compound & system & method & remark & result \\
\hline
hydroxyl-terminated α-Al2O3(0001) at a bridging OH coverage of 15.3 nm⁻² & O atom (in C2F3O2; bonded to C, and to Al of the surface) of the adsorbed product of the step OH* + CF3COOH → O2CCF3* + H2O, 0.73 nm⁻² coverage & HSE06 ΔSCF on r²SCAN+rVV10 geometries & not checked against measurements; the product may have lower forms & O 1s CLS vs. C-bonded O in gas-phase CF3COOH -2.81 eV \\
beta-trisilicon tetranitride & vacancy–C defect pair (V_N–C_N), charge -1, spin 1/2, on the N site with 3 Si at a mean 1.73 Å and the N site with 3 Si at a mean 1.74 Å, about Cs symmetry, nucleus: N with 3 Si at 1.73 to 1.74 Å, 4.16 Å from the atom with the most spin, mean of 2 alike & r²SCAN on HSE06 geometries & in a test radical the isotropic part was over 25% off the all-electron value & ¹⁴N isotropic hyperfine coupling constant 2.48 MHz; ¹⁴N dipolar HFCC A_dip (A∥ = A_iso + 2A_dip) 0.21 MHz \\
amorphous InGaZnO4 with 6.9 OH groups/nm² & N atom (bonded to 2 C and Si, and to Zn of the surface) of intact adsorbed SiMe2(NMe2)2, 0.86 nm⁻² coverage & HSE06 ΔSCF on r²SCAN+rVV10 geometries & its lab check passed, but had no case like this; one small patch, and a learned potential made the glass; the surface is metastable, as it has a lower form; a bond of the surface opens & N 1s XPS binding energy referred to the vacuum level of the surface before adsorption and calibrated to a single measured peak 404.10 eV \\
substitutional Ge on one Si site 4.1 Å below the Si-terminated NbSi2(10-12) surface & - & RPBE on rescaled rev-vdW-DF2 geometries & the same calculation in rev-vdW-DF2 missed its lab check on pure metals & substitutional energy of Ge at the Si site (μ_Ge and μ_Si from the pure solids) 0.46 eV \\